Q: What does HSE06-D3(BJ)//r2SCAN+rVV10 with a CCSD(T) cluster correction give for the reaction O-BCl2* + H2 → O-BHCl* + HCl (co-reactant's ligand exchange; following O-H* + BCl3 → O-BCl2* + HCl; the grafted B is bonded to one O of the surface) on α-cristobalite SiO2(101) with 4.9 single silanols per nm² (1.63 nm² cell) (remark: not checked against measurements)?
A: The initial-state adsorption energy ΔE_ads (negative if energetically favourable) is -0.09 eV, the final-state energy with the by-product desorbed, referenced to the isolated reactants is 0.60 eV, the ΔE (separated reactants → adsorbed products, before desorption) is 0.16 eV and the energy required to desorb the gaseous product is 0.44 eV.

Task: estimate the HSE06-D3(BJ)//r2SCAN+rVV10 with a ωB97M-V cluster correction result for the reaction Si-H* + InMe3 → Si-InMe2* + CH4 (ligand exchange on a hydrogen-ended surface) on H/Si(110) at a coverage of one H on each first-layer Si (calculated in a cell of 1.25 square nanometers) (remark: not checked against measurements).
Answer: initial-state adsorption energy ΔE_ads (negative if energetically favourable) -0.52 eV, final-state energy with the by-product desorbed, referenced to the isolated reactants -1.20 eV, ΔE (separated reactants → adsorbed products, before desorption) -1.32 eV and energy required to desorb the gaseous product 0.12 eV

Task: estimate the HSE06-D3(BJ)//r2SCAN+rVV10 with a ωB97M-V cluster correction result for the reaction SiH2Br2(g) → SiH2Br* + Br* (dissociative adsorption) at two bonded surface atoms (bare Ge and bare Ge) on otherwise H-terminated Ge(110) (cell cross-section 1.36 nm² parallel to the surface) (remark: not checked against measurements).
Answer: binding energy before reaction (negative if bound) -0.57 eV and reaction energy from separated reactants to product -2.01 eV